Calculated properties

| compound | case | theory | electron affinity [eV] |
|---|---|---|---|
| paraguanajuatite (bismuth selenide) | sheet, layer count 1 | LDA | 5.14 |